First-principles data

At the DFT (r2SCAN) level, MgGaSnS4 in Imma shows an electrons per atom (filled shells, Ga 4s) of 1.0, a band centre from the Fermi level (filled shells, Ga 4s) of -9.10 eV, an electrons per atom (filled shells, Ga 4p) of 1.6, an electrons per atom (filled shells, Sn 5s) of 1.5, a band centre from the Fermi level (filled shells, Sn 5s) of -7.16 eV and an electrons per atom (filled shells, Sn 5p) of 1.8.
At the DFT (r2SCAN) level, HfZrMoZn in #99 shows an electrons per atom (filled shells, Hf 5d) of 3.2, a band centre from the Fermi level (filled shells, Hf 5d) of -1.76 eV, an electrons per atom (filled shells, Zr 4d) of 3.2, a band centre from the Fermi level (filled shells, Zr 4d) of -1.67 eV, an electrons per atom (filled shells, Mo 4d) of 5.5 and a band centre from the Fermi level (filled shells, Mo 4d) of -1.56 eV.
At the DFT (r2SCAN) level, MoGaAl4 in #36 shows an electrons per atom (filled shells, Mo 4d) of 5.7, a band centre from the Fermi level (filled shells, Mo 4d) of -2.16 eV, an electrons per atom (filled shells, Ga 4s) of 1.0, a band centre from the Fermi level (filled shells, Ga 4s) of -6.82 eV, an electrons per atom (filled shells, Ga 4p) of 2.2 and a band centre from the Fermi level (filled shells, Ga 4p) of -4.06 eV.
According to r²SCAN+rVV10, La6Bi2AsTe3 in #12 has an electrons per atom (filled shells, La 5d) of 2.1, an electrons per atom (filled shells, La 4f) of 0.2, a band centre from the Fermi level (filled shells, La 4f) of -2.04 eV, an electrons per atom (filled shells, Bi 6s) of 1.5, a band centre from the Fermi level (filled shells, Bi 6s) of -10.86 eV and an electrons per atom (filled shells, Bi 6p) of 3.7.
At the DFT (r2SCAN) level, NaS2 in #122 shows an electrons per atom (filled shells, S 3p) of 4.5 and a band centre from the valence band top (filled shells, S 3p) of -2.86 eV.
According to r²SCAN+U, BaLaFe2O6 in P4/mmm has an electrons per atom (filled shells, Ba 5p) of 5.9, a band centre from the Fermi level (filled shells, Ba 5p) of -11.25 eV, an electrons per atom (filled shells, La 5d) of 1.1, a band centre from the Fermi level (filled shells, La 5d) of -3.42 eV, an electrons per atom (filled shells, La 4f) of 0.2 and a band centre from the Fermi level (filled shells, La 4f) of -2.46 eV.
At the DFT (r2SCAN) level, RaCl2·2H2O in #14 shows an electrons per atom (filled shells, O 2p) of 5.1, a band centre from the valence band top (filled shells, O 2p) of -3.72 eV, an electrons per atom (filled shells, H 1s) of 0.4, a band centre from the valence band top (filled shells, H 1s) of -6.45 eV, an electrons per atom (filled shells, Cl 3p) of 5.7 and a band centre from the valence band top (filled shells, Cl 3p) of -0.58 eV.
At the DFT (r2SCAN) level, Pt4Cu3 in #146 shows an electrons per atom (filled shells, Pt 5d) of 9.1, a band centre from the Fermi level (filled shells, Pt 5d) of -3.40 eV, an electrons per atom (filled shells, Cu 3d) of 9.8 and a band centre from the Fermi level (filled shells, Cu 3d) of -2.39 eV.
At the DFT (r2SCAN) level, AgGa4Al5 in #12 shows an electrons per atom (filled shells, Ag 4d) of 9.8, a band centre from the Fermi level (filled shells, Ag 4d) of -5.87 eV, an electrons per atom (filled shells, Ga 4s) of 1.2, a band centre from the Fermi level (filled shells, Ga 4s) of -5.63 eV, an electrons per atom (filled shells, Ga 4p) of 2.0 and a band centre from the Fermi level (filled shells, Ga 4p) of -4.53 eV.
At the DFT (r2SCAN) level, Nb12InSn3 in Pmmm shows an electrons per atom (filled shells, Nb 4d) of 4.3, a band centre from the Fermi level (filled shells, Nb 4d) of -1.74 eV, an electrons per atom (filled shells, In 5s) of 1.0, a band centre from the Fermi level (filled shells, In 5s) of -6.48 eV, an electrons per atom (filled shells, In 5p) of 2.3 and a band centre from the Fermi level (filled shells, In 5p) of -2.47 eV.
According to DFT (r2SCAN), Mn4Pd5Au in C2/m has an electrons per atom (filled shells, Mn 3d) of 5.4, a band centre from the Fermi level (filled shells, Mn 3d) of -3.40 eV, an electrons per atom (filled shells, Pd 4d) of 9.4, a band centre from the Fermi level (filled shells, Pd 4d) of -3.04 eV, an electrons per atom (filled shells, Au 5d) of 9.7 and a band centre from the Fermi level (filled shells, Au 5d) of -5.06 eV.
According to r²SCAN+rVV10, C4H12F6N2Si in #15 has an electrons per atom (filled shells, C 2p) of 3.0, a band centre from the valence band top (filled shells, C 2p) of -3.32 eV, an electrons per atom (filled shells, F 2p) of 5.7 and a band centre from the valence band top (filled shells, F 2p) of -1.76 eV.